Formula & Functional & Result \\
\hline
F$\bar{4}$3m BeTe(100) covered by Fm$\bar{3}$m YP(100) & r2SCAN+rVV10 & shortest distance across 2.15 Å; interface dipole -1.72 eV \\
Fm-3m Pd(110) on Cmce BaSiN2(010) & r2SCAN+rVV10 & shortest distance across 2.24 Å; interface dipole 3.62 eV \\
P4/nmm AgLaOS(001) covered by Fm$\bar{3}$m Cs$_{2}$PbCl$_{6}$(110), lattice match 2 & r2SCAN+rVV10 & shortest distance across 2.49 Å; interface dipole 1.23 eV \\
P6/mmm HfB2(0001) on P-3m1 Ge2As2Te5(0001) & r2SCAN+rVV10 & shortest distance across 2.74 Å; interface dipole 0.638 eV \\
C2/m BiS$_{2}$(10$\bar{1}$) covered by Fm$\bar{3}$m Ag(100) & r2SCAN+rVV10 & shortest distance across 2.54 Å; interface dipole -0.757 eV \\
P4$_{1}$2$_{1}$2 SiO$_{2}$(100) covered by I4/mmm Pt$_{2}$Si(112) & r2SCAN+rVV10 & shortest distance across 1.69 Å \\
Fm-3m NbN(100) on I4/mmm Ba3In2O6(001) & r2SCAN+rVV10 & shortest distance across 2.00 Å; interface dipole 1.29 eV \\
P-3m1 Sb2Te(0001) on Pmc21 InGaN2(010) [wurtzite (10-10)] & r2SCAN+rVV10 & shortest distance across 2.17 Å; interface dipole -0.116 eV \\